With r2SCAN meta-GGA, we obtain for the screw-oriented perfect dislocation in InP (F-43m, cubic) (Burgers vector 1/2⟨110⟩, line along ⟨110⟩, core structure: shuffle set, in the middle of a six-membered ring, dipole array with cores 20 Å apart) (remark: not checked against measurements) a shortest In-P bond length at the dislocation core of 2.50 Å and a longest In–P bond length in the core of 2.76 Å.